DFT results

At the r²SCAN level, BaCdO2 [P4/nmm] (keeping the BaZnO2 lattice) shows a strong-absorption onset (α = 10 μm⁻¹) of 3.817 eV, a reflectance at 589 nm of 13.79 %, a refractive index at 589 nm of 2.182, a 589 nm extinction coefficient of 0.000, a refractive index at 193 nm of 2.534 and a 193 nm extinction coefficient of 0.812.
According to r²SCAN, NaCu3ZrSe2S2 [Cmm2] has a strong-absorption onset (α = 10 μm⁻¹) of 2.804 eV, a reflectance at 589 nm of 25.18 %, a refractive index at 589 nm of 3.008, a 589 nm extinction coefficient of 0.126, a refractive index at 193 nm of 2.114 and a 193 nm extinction coefficient of 1.485.
At the MN12-SX level, Al2SeSCl2 [Pm] (-1.2% uniaxial strain along [010]) shows a strong-absorption onset (α = 10 μm⁻¹) of 5.611 eV, a reflectance at 589 nm of 11.14 %, a refractive index at 589 nm of 2.002, a 589 nm extinction coefficient of 0.000, a refractive index at 193 nm of 3.025 and a 193 nm extinction coefficient of 0.572.
According to r²SCAN, Sr2SH2 [P-3m1] (strained +6.75% in shear between [1-100] and [0001]) has a strong-absorption onset (α = 10 μm⁻¹) of 3.607 eV, a reflectance at 589 nm of 12.52 %, a refractive index at 589 nm of 2.095, a 589 nm extinction coefficient of 0.000, a refractive index at 193 nm of 2.154 and a 193 nm extinction coefficient of 1.170.
According to r²SCAN, Ruddlesden-Popper Sr2SnO4 [I4/mmm] (at 3 GPa) has a strong-absorption onset (α = 10 μm⁻¹) of 5.141 eV, a reflectance at 589 nm of 10.06 %, a refractive index at 589 nm of 1.929, a 589 nm extinction coefficient of 0.000, a refractive index at 193 nm of 2.497 and a 193 nm extinction coefficient of 0.581.
At the HSE level, Li2CdSiS2Se2 [Pc] shows a strong-absorption onset (α = 10 μm⁻¹) of 4.130 eV, a reflectance at 589 nm of 15.45 %, a refractive index at 589 nm of 2.295, a 589 nm extinction coefficient of 0.000, a refractive index at 193 nm of 2.390 and a 193 nm extinction coefficient of 1.292.
According to HSE, ordered MgS0.25Se0.5Te0.25 [Ama2] has a strong-absorption onset (α = 10 μm⁻¹) of 4.709 eV, a reflectance at 589 nm of 13.73 %, a refractive index at 589 nm of 2.177, a 589 nm extinction coefficient of 0.000, a refractive index at 193 nm of 2.508 and a 193 nm extinction coefficient of 1.774.
At the MS0 level, NiAs-type baria [P6_3/mmc] shows a strong-absorption onset (α = 10 μm⁻¹) of 4.214 eV, a reflectance at 589 nm of 13.10 %, a refractive index at 589 nm of 2.134, a 589 nm extinction coefficient of 0.000, a refractive index at 193 nm of 2.318 and a 193 nm extinction coefficient of 0.930. In the lab, BaO (rock-salt, Fm-3m) shows a refractive index of 1.98 (at 589 nm).